First-principles data

Compound & Symmetry & Case & Method & Remark & Result \\
\hline
CsK$_{2}$Ni$_{2}$F$_{9}$ (cesium potassium nickel fluoride) & #194 & - & PBE+U & - & formation energy -2.44 eV/atom \\
HfTi$_{2}$VO$_{8}$ (hafnium titanium vanadium oxide) & #44 & - & MACE-MPA-0 (machine-learned potential) & - & volume 11.2 Å³/atom \\
FeCoO$_{2}$ (iron cobalt oxide) & #156 & - & optB86b-vdW & - & density of states within about 0.4 eV of the Fermi level 1.101 states/eV per atom; spin polarisation near the Fermi level -64.07 %; largest spin moment on one atom 3.607 μB \\
Sn2Ge2SeTe3 & Cm & -1.6% uniaxial strain along [001] & GGA-PBE & - & energy relative to the unstrained cell 0.797 meV/atom; uniaxial stress, positive in tension -0.551 GPa \\
NiZnInP (nickel zinc indium phosphide) & #156 & - & DFT-LDA & doubtful: it includes the strain energy of another functional's geometry & formation energy -0.13 eV/atom \\
In$_{3}$PAsSb & #156 & +1.5% shear, axes [1$\bar{1}$00] and [0001] & GGA-PBEsol & - & mean distance to the nearest neighbour 2.628 Å; shortest distance from In to its first shell of neighbours 2.547 Å; longest distance from In to its first shell of neighbours 2.823 Å \\
Ge$_{6}$SSe$_{3}$Te$_{2}$ & #6 & - & mBJ & doubtful & electron effective mass 0.26 m_e \\
Li-Au-Sn compound LiAuSn & #194 & - & r2SCAN meta-GGA & - & density of states within about 0.2 eV of the Fermi level 0.269 states/eV per atom \\
K$_{2}$AuAs (potassium gold arsenide) & #63 & biaxially strained by -1% in the (001) plane & PET-MAD-S 1.6 (machine-learned potential) & - & energy relative to the unstrained cell 0.746 meV/atom; mean in-plane stress, positive in tension -0.432 GPa \\
ordered Si$_{0.5}$Sn$_{0.5}$ & #44 & [100] axis strained uniaxially by +1% & GGA-PBEsol & - & longest distance from Si to its first shell of neighbours 2.602 Å; mean transverse strain -0.228 % \\
InBiOTe & P4/nmm & - & PBE+D4 & - & density of states within about 0.2 eV of the Fermi level 0.432 states/eV per atom \\
MnHfSi & P63/mmc & on the lattice of BeHfSi & WC & - & density of states within about 0.2 eV of the Fermi level 0.880 states/eV per atom; largest spin moment on one atom 0.000 μB \\